First-principles data

HSE predicts that In$_{4}$ZnMgSe$_{8}$ in R3m has a formation enthalpy of -0.7 eV per atom.
PBEsol+D3 predicts that C$_{2}$H$_{3}$CuClN in P2$_{1}$/m (remark: doubtful: it includes the strain energy of another functional's geometry) has a formation enthalpy of -0.1 eV per atom.